DFT results

Sr3Co(CN)3 in P6_3/m, conduction electrons / r2SCAN + SOC (remark: The undoped crystal's own electrons and holes change the coefficient by 10 μV/K or more up to 10¹⁸ per cm³ at 900 K, and the second set's often at heavier doping and lower temperature too. Those values hang on the gap, and on giving electrons and holes the same relaxation time. r2SCAN usually makes a gap too narrow. HSE06 gives these bands a gap of 1.68 eV) / thermopower at 900 K for a doping level of 1e+18 cm⁻³ -610 μV/K / thermopower at 900 K for a doping level of 1e+19 cm⁻³ -430 μV/K / thermopower at 900 K for a doping level of 1e+20 cm⁻³ -237 μV/K / thermopower at 900 K for a doping level of 1e+21 cm⁻³ -79 μV/K
Ge3P4 in P-43m, evaluated at temperature T = 600 K / r²SCAN / cubic anharmonicity of the forces at classical thermal amplitudes as a percentage of the harmonic term 23 / four-phonon percentage of the total scattering rate of heat-carrying phonons 15 / percentage contribution of tunneling to thermal conductivity 1